First-principles data

Formula & Space group & Case & lab value & Theory & Remark & Theoretical E$_{g}$ [eV] \\
\hline
CoAg & R$\bar{3}$m & (11$\bar{2}$0) surface, 4.1 Å slab & - & PBE & - & 0.0 \\
ordered MgSn$_{0.5}$Si$_{0.5}$N$_{2}$ & I$\bar{4}$ & (100) surface, 9.5 Å slab & - & PBE & doubtful: the gap is so narrow that the bands may be crossed or inverted & 0.0 \\
Te$_{2}$GeO$_{6}$ & P2$_{1}$/c & (010) surface, 13.7 Å slab & - & HSE06@PBE & - & 4.0 \\
CaEu & P$\bar{6}$m2 & - & - & r2SCAN & - & 0.0 \\
Pb4SSe3 & P4/mmm & (110) surface, 6.0 Å film & - & HSE06 & - & 1.9 \\
cubic BaF$_{2}$ & Fm$\bar{3}$m & - & band gap 10.5 eV & PBE & - & 7.0 \\
AlSe & C2/m & atomically thin sheet, 2 ML & - & optB88-vdW & - & 1.6 \\
TiIrSi$_{2}$ & P2$_{1}$/m & (001) surface, 18.1 Å slab & - & LDA & - & 0.0 \\